Simulation summary

Compound & Symmetry & Functional & Result \\
\hline
GeV3OS4 & P3 & r2SCAN+rVV10 & ρ 4.11 g cm⁻³; decomposition energy ΔE_d (compound minus competing phases) 137 meV per atom; atomisation energy per atom 5.00 eV per atom; electronic DOS g(E_F) 0.30 per eV per atom \\
Li4Ni2Fe3CrO10 & P-1 & r2SCAN+U & volume per atom 9 A^3/atom \\
GeIr2O7 & C2221 & r²SCAN & volume per atom 11 A^3/atom \\
VTcO3(01-12) & R3c & r²SCAN & γ_surf 1.6 J/m^2 \\
Al3NTe3 & Imm2 & r2SCAN+rVV10 & ρ 4.51 g cm⁻³; decomposition energy ΔE_d (compound minus competing phases) 118 meV per atom; atomisation energy per atom 4.10 eV per atom \\
diiron trisulfide (Fe2S3) & Cc & r²SCAN & formation energy from the elements -0.5 eV per atom \\
CuTaF8 & Immm & r2SCAN+rVV10 & formation energy from the elements -2.6 eV per atom \\
BiGaO2(CO3) & Pbcm & r2SCAN+rVV10 & magnetic moment 0.0 μB/atom \\